1. tetragonal Y4Zn4AlPb (P4/m): r²SCAN (remark: doubtful) density of states within about 0.4 eV of the Fermi energy 0.590 states/eV per atom
2. tetragonal RuIr5Ga4 (P4/mmm): SevenNet-l3i5 (machine-learned potential) lowest zone-centre optic mode frequency (negative when imaginary) 27.94 1/cm
3. hexagonal YbAuIn (P-62m): r²SCAN (remark: doubtful) density of states within about 0.2 eV of the Fermi energy 1.671 states/eV per atom
4. tetragonal ordered Fe3Ga0.5Al0.5 (P4/mmm): HSE (remark: doubtful: it relaxed to a cell whose proportions differ from the given one's by over 8%) elastic modulus C13 117.8 GPa, elastic modulus C33 160.9 GPa, elastic modulus C44 120.8 GPa, highest spin moment of any atom 3.120 μ_B, Poisson's ratio (Hill) 0.298
5. cubic Li2MgIn (Fm-3m), Na_Li defect, on 1 of 16 sublattice sites: r2SCAN+SOC density of states within about 0.4 eV of the Fermi energy 0.284 states/eV per atom
6. monoclinic Fe3Pt5 (C2/c): r2SCAN+rVV10 density of states within about 0.4 eV of the Fermi energy 0.570 states/eV per atom, electron spin polarization in an energy window around E_F -45.43 %, highest spin moment of any atom 3.412 μ_B
7. tetragonal ScCrO4 (I41/amd): HSE (remark: doubtful: it includes the strain energy of another functional's geometry) formation energy per atom -2.45 eV atom⁻¹
8. Mg4VO5 (I4/m): GGA-PBEsol (remark: not the ground state) lowest zone-centre optic mode frequency (negative when imaginary) 251.3 1/cm
9. VW2CN2 (P-6m2): MACE-MPA-0 (machine-learned potential) formation energy per atom -0.36 eV atom⁻¹
10. monoclinic ScSb5Se3Te6 (Cm): rVV10 theoretical lowest direct band-gap energy E_dir 0.494 eV
11. FeCo4Ga5 (P4/mmm), (110) surface, 8.0 Å film: HSE magnetic moment per atom 0.87 μB/atom
12. tetragonal TiW2Mn (P4/nmm): PBEsol+DMFT highest long-lived on-site d-electron moment in the paramagnetic (PM) phase 0.159 μ_B, largest unscreened (instantaneous) d-shell local moment 1.910 μ_B, effective mass enhancement 1.145
13. Sc2RuZn2 (I4/mmm): HSE (remark: doubtful) density of states within about 0.2 eV of the Fermi energy 0.243 states/eV per atom
14. wolframite InTaO4 (P2/c), Zn_In defect, on 1 of 4 sublattice sites: HSE energy of substitution 3.49 eV
15. BaAu3Ga2 (P6/mmm), Hg substituting for Au, 1 in 18: r2SCAN+SOC density of states within about 0.4 eV of the Fermi energy 0.404 states/eV per atom
16. monoclinic La3IrPt (C2/m), Cu_Pt defect, on 1 of 6 sublattice sites: BEEF-vdW density of states within about 0.4 eV of the Fermi energy 0.835 states/eV per atom